Calculated properties

At the LAK level, In₄P₃N (P-43m) shows a formation energy of -0.29 eV/atom.
At the r2SCAN meta-GGA level, ordered Zr₀.₅Ti₀.₅O₂ (P4/mmm) shows a formation energy of -3.32 eV/atom. Experimentally, ZrTiO4 (Pbcn) has a formation enthalpy of -2024.1 kJ/mol (298 K).
At the DFT (PBE) level, GeSb2Se2Te2 (Imm2) (remark: doubtful: it includes the strain energy of another functional's geometry) shows a formation energy of -0.07 eV/atom.
At the SCAN level, In2AsSb (P3m1) shows a formation energy of -0.23 eV/atom.